DFT results

Task: estimate the LAK on r2SCAN geometries result for a Zn atom (bonded to 4 O; 3.32 Å from the defect) at an O vacancy (charge +2; the missing O was bonded to 1 Ga and 2 Zn; nearest metals Zn at 2.1 Å, Zn at 3.1 Å, Zn at 3.3 Å, Zn at 3.4 Å and In at 3.4 Å) in a-InGaZnO4 at a low density of 5.24 g/cm³ (remark: such values missed their lab check; a learned potential made the glass; includes a lasting rearrangement of the glass; the sign means little, as η is near 1).
Answer: C_Q(⁶⁷Zn) -22.6 MHz